Ruᵢ in m-hafnium(IV) oxide (charge +2, spin 1, about Ci symmetry, nucleus: Hf with 7 O at 2.04 to 2.21 Å, 2.97 Å from the atom with the most spin, mean of 2 alike) was studied in HSE06 (remark: hardly checked against measurements for such a metal; the ground state is unsure; the isotropic part lacks core polarization), where its principal ¹⁷⁷Hf hyperfine value (smallest in size) equals 2.75 MHz, its principal ¹⁷⁷Hf hyperfine value (middle in size) equals 3.08 MHz and its principal ¹⁷⁷Hf hyperfine value (largest in size) equals 3.40 MHz.